Computed values

Task: estimate the r2SCAN result for boron on the oxygen site in MgSr3O in Pm-3m (1 in 8).
Answer: substitution energy E_sub 8.0 eV

Task: estimate the r2SCAN+rVV10+SOC result for the (110) facet of GaLiK2As2 in Cmce (14.4 Å film).
Answer: computed bandgap energy 1.3 eV

Task: estimate the r2SCAN result for iridium on the cadmium site in α-CdP2 (1 in 16).
Answer: substitution energy E_sub 1.2 eV

Q: What does PBEsol give for Pb substituting for Ga (4-fold site) in Ba2Au4ZnGa3 in C222 (1 in 9)?
A: The substitution energy E_sub is 0.4 eV.

Q: What does LDA give for ordered Zn0.75Cd0.25Se2 in R-3?
A: The orientationally averaged effective hole mass (harmonic average) is 0.333 m₀ and the mixing energy relative to CdSe2 and ZnSe2 in the Pa-3 structure is 2.894 meV atom⁻¹.

Q: What does HSEsol give for the (100) facet of Ni2PtRu3 in Pmma (3.7 Å film)?
A: The computed bandgap energy is 0.0 eV.

Q: What does vdW-DF-C09 give for a sheet of CaOCl in C2/m (2 layers)?
A: The ionisation energy is 7.4 eV.

Task: estimate the PBEsol result for a (010) film of Al2BAs3 (about 11 Å thick (on the ordered crystal's own axes), with Sb for the outermost As).
Answer: WF 3.9 eV

Q: What does HSE06 give for CsCl-type AlCo?
A: The density of states N(E) averaged over approximately EF ± 0.4 eV is 0.255 states/eV per atom.

Q: What does PBEsol give for a neutral iodine-site vacancy in CuSr2O2ClI in I4mm (35-atom cell, from the pure elements)?
A: The defect formation energy is 1.4 eV.

Q: What does PBEsol give for the (010) surface of Ti3Pt2NiGe3 in Imm2 (12.3 Å film)?
A: The surface energy σ is 2.1 J m⁻².

Q: What does r2SCAN give for Na substituting for Ti in TiCr2 in Fd-3m (1 in 8)?
A: The unit-cell parameter a is 6.849 Å, the mean distance between the dopant and its 16 nearest neighbours is 2.900 Å and the per-atom volume change ΔV/V0 is 1.129 %.

Task: estimate the LDA result for the (110) facet of NpSe in Fm-3m (8.0 Å film).
Answer: density of states N(E) averaged over approximately EF ± 0.2 eV 4.307 states/eV per atom, DOS spin polarization near EF 90.67 % and maximum local spin moment 3.816 μ_B

Q: What does LDA give for the (10-10) facet of Sn2Al3CoY3 in P-62m (12.4 Å film)?
A: The density of states N(E) averaged over approximately EF ± 0.2 eV is 0.574 states/eV per atom.

Q: What does r2SCAN give for Ga2Ni2Ca in P4/nmm?
A: The volume per atom is 16 Å³/atom.

Q: What does PBEsol give for the (100) surface of Rb4OBr2 in I4/mmm (10.8 Å film)?
A: The EA is 1.6 eV.

Task: estimate the MS0 result for the (100) facet of ScLiK2Cl6 in I4/m (13.8 Å film).
Answer: computed bandgap energy 4.0 eV

Task: estimate the PBEsol result for the (010) surface of HfIn2 in Cmmm (6.7 Å film).
Answer: WF 4.1 eV

Task: estimate the PET-MAD-S 1.6 (machine-learned potential) result for AlCu2Ag2 in P3m1.
Answer: elastic stiffness constant C44 36.64 GPa and Poisson's ratio (Voigt–Reuss–Hill average) 0.326

Task: estimate the MS1 result for gallium on the aluminum site in AlWBa2O6 in Fm-3m (1 in 4).
Answer: density of states N(E) averaged over approximately EF ± 0.4 eV 0.471 states/eV per atom

Q: What does r2SCAN+SOC give for Zn2AgBa in R3m?
A: The heat of formation is -0.2 eV/atom.

Q: What does HSE06 give for cobalt on the platinum site (site 4 of 4) in Pt9Fe2Sc in P4/mmm (11.1% Co) (remark: not the ground state)?
A: The density of states N(E) averaged over approximately EF ± 0.4 eV is 0.299 states/eV per atom, the DOS spin polarization near EF is -11.36 %, the total spin magnetic moment of the cell is 12.42 μ_B and the maximum local spin moment is 3.873 μ_B.

Task: estimate the vdW-DF2 result for zinc on the aluminum site in Al2AuZr in P4/mmm (1 in 16).
Answer: substitution energy E_sub 0.4 eV

Task: estimate the r2SCAN result for Pb substituting for Na in Na2HgSe2 in I4/mmm (1 in 10).
Answer: total spin magnetic moment of the cell 0.999 μ_B and maximum local spin moment 0.175 μ_B

Q: What does LDA give for antimony on the selenium site (site 1 of 6) in Cd4GeSe6 in Cc (1 in 24)?
A: The computed electronic gap between occupied and empty levels is 0.000 eV.

Q: What does r2SCAN+SOC give for Hf2Ti3Ge4 in P21/c?
A: The density of states N(E) averaged over approximately EF ± 0.4 eV is 0.574 states/eV per atom.

Q: What does r2SCAN give for nickel on the iron site in FeRuCaSi2 in I-4m2 (1 in 5)?
A: The density of states N(E) averaged over approximately EF ± 0.4 eV is 0.458 states/eV per atom, the DOS spin polarization near EF is -20.96 %, the total spin magnetic moment of the cell is 8.342 μ_B and the maximum local spin moment is 2.369 μ_B.

Q: What does r2SCAN+rVV10 give for zinc on the vanadium site in VYO4 in I4_1/amd (1 in 8)?
A: The total spin magnetic moment of the cell is 3 μ_B and the maximum local spin moment is 0.581 μ_B.

Q: What does rev-vdW-DF2 give for the (101) facet of trirutile Li2GeF6 (8.1 Å film)?
A: The EA is 2.8 eV.

Task: estimate the HSE03 result for niobium on the tantalum site in TaTi2Sb in P4_2/mmc (1 in 8).
Answer: density of states N(E) averaged over approximately EF ± 0.4 eV 1.098 states/eV per atom

Q: What does HSE06 give for a (100) film of CuIr (about 11 Å thick ({111} on the underlying cubic axes), with Al for the outermost Cu)?
A: The density of states N(E) averaged over approximately EF ± 0.2 eV is 0.551 states/eV per atom.

Q: What does WC give for a neutral As vacancy in ZnMnAsO in P4/nmm (32-atom cell)?
A: The density of states N(E) averaged over approximately EF ± 0.4 eV is 0.257 states/eV per atom and the maximum local spin moment is 4.225 μ_B.